{"formula": "TiFe₂₄Zn₇", "sg": "#8", "xc": "r²SCAN", "shear modulus [GPa]": 51, "Young's modulus [GPa]": 138}
{"formula": "Mo₅P₆", "sg": "#189", "xc": "r²SCAN", "shear modulus [GPa]": 107, "Young's modulus [GPa]": 268}
{"formula": "γ-brass Ag₉In₄", "xc": "r²SCAN", "shear modulus [GPa]": 37, "Young's modulus [GPa]": 97}
{"formula": "CoIr", "sg": "P-3m1", "xc": "r²SCAN", "shear modulus [GPa]": 130, "Young's modulus [GPa]": 339}